| Crystal | Symmetry | System | Method | Enthalpy of formation [eV/atom] |
|---|---|---|---|---|
| CaPt0.5Ir0.5O3 | Cmcm | disordered solid solution | r2SCAN meta-GGA | -1.8 |
| Sc0.25Ti0.75Au4 | I4/m | disordered solid solution | r2SCAN meta-GGA | -0.4 |
| Cu0.5Ag0.5AlO2 | R-3m | disordered solid solution | r2SCAN meta-GGA | -2.2 |
| hafnium titanium nitride (HfTiN2) | R-3m | - | r2SCAN meta-GGA | -1.9 |
| CuGaSe0.75S1.25 | I-42d | disordered solid solution | r2SCAN meta-GGA | -0.7 |
| Zr-Mn-Rh compound ZrMnRh2 | P4/mmm | - | r2SCAN meta-GGA | -0.8 |
| La-Fe compound La2Fe3 | P-3m1 | - | r2SCAN+rVV10 | 0.2 |
| NiTeSe2 | P21 | - | r2SCAN+rVV10 | -0.1 |
| Y0.25Ca0.75TiO3 | Pnma | random alloy | r2SCAN+U | -3.5 |
| platinum chromium selenide (Pt2CrSe6) | C2/m | - | r2SCAN+rVV10 | -0.5 |
| PdTeO3 | C2/m | - | r2SCAN+rVV10 | -0.8 |
| Ru0.375Ta2.625N5 | Cmcm | disordered solid solution | r2SCAN meta-GGA | -1.0 |
| Mo3SeBr7 | P3m1 | - | r2SCAN+U+rVV10 | -0.8 |
| CrTa3P6O24 | R3 | - | r2SCAN+U | -2.8 |
| CdMgSi2P4 | I-4 | - | r2SCAN meta-GGA | -0.4 |
| Ag0.65Cu0.35InTe2 | I-42d | disordered solid solution | r2SCAN+rVV10 | -0.3 |
| Fe0.125Si2.875N4 | P63/m | disordered solid solution | r2SCAN meta-GGA | -1.2 |
| Cu0.625Ag0.375InSe2 | I-42d | disordered solid solution | r2SCAN+rVV10 | -0.5 |
| V0.067Al0.933Sb | F-43m | disordered solid solution | r2SCAN+rVV10 | -0.2 |
| Sr4Hf1.143Ti1.857O10 | I4/mmm | disordered solid solution | r2SCAN meta-GGA | -3.5 |
| GdLuO3 | Pnma | - | r2SCAN meta-GGA | -3.7 |
| iron palladium chloride (FePdCl5) | C2/c | - | r2SCAN+U+rVV10 | -0.8 |
| TiVGaC | P63/mmc | random alloy | r2SCAN meta-GGA | -0.7 |
| cobalt indium chloride (CoInCl6) | C2 | - | r2SCAN+U+rVV10 | -1.0 |